Simulation summary

formula; space group; case; functional; remark; defect–dislocation binding energy at E_F = E_V + 0.21 eV, positive for attraction [eV]; defect–dislocation binding energy at E_F = E_V + 0.57 eV, positive for attraction [eV]
Si; Fd-3m; Si vacancy at the perfect screw dislocation, Burgers vector 1/2⟨110⟩, line along ⟨110⟩, core structure: glide set, reconstructed with a double period, one defect per 15.4 Å of line; r2SCAN; "this method missed its lab check; the clean core has a lower form"; 2.45; 2.44